DFT results

1. beta-SiC, H<sub>i</sub>–O<sub>C</sub> center, 3C polytype, charge +1, C2v symmetry: HSE06 at r²SCAN's lattice ⟨d(H–Si)⟩ (defect H, 2 neighbors, 90-site cell, 1 k-point) 1.617 Å, ⟨d(O–Si)⟩ (defect O, 2 neighbors, 90-site cell, 1 k-point) 1.703 Å